Crystal; System; Method; Remark; Rice-Wang embrittlement energy per solute atom, signed negative for embrittlers and positive for cohesion enhancers, solute ending up on the Ta fracture surface [eV]; Segregation-induced change in ideal work of fracture per unit area, solute ending up on the Ta fracture surface [J m⁻²]
Re-doped Cu(111)/bcc Ta(110) coincidence interface; interfacial solute density of one atom per 0.78 nm², 14:10 surface cells in coincidence at 10.2°, tantalum layer strained by 3.1% and -2.7%; DFT-r2SCAN; "this method missed its lab check; an idealized interface, with no sites tried inside the Ta; the conductor would break within itself first"; 0.45; 0.09